TiSi (Pnma), Ti on Si's site by RPBE (remark: it's magnetic in only some functionals) -> local magnetic moment of the Ti defect atom along the cell's 0.00 μB
NiAl (Pm-3m), Ti at the Ni position by RPBE (remark: it's magnetic in only some functionals) -> local magnetic moment of the Ti defect atom along the cell's 0.00 μB